Computed values

Task: estimate the r2SCAN+U result for RbMg4Mn6O15 (Im-3m).
Answer: electric field gradient Vzz at Rb 0.00 ×10²¹ V/m², electric field gradient Vzz at Mg 1.00 ×10²¹ V/m², Mg-site field-gradient asymmetry parameter 0.00, absolute value of eQV_zz/h at the magnesium nucleus 4.82 MHz, highest NQR transition frequency for Mg 1.44 MHz and electric field gradient Vzz at Mn 1.95 ×10²¹ V/m²

Task: estimate the r2SCAN+rVV10 result for ThSe2 (thorium diselenide) (Pnma, orthorhombic).
Answer: elastic modulus c11 140 GPa, elastic modulus c12 66.3 GPa, elastic modulus c13 60.3 GPa, elastic modulus c22 112 GPa, elastic modulus c23 70.0 GPa and elastic modulus c33 146 GPa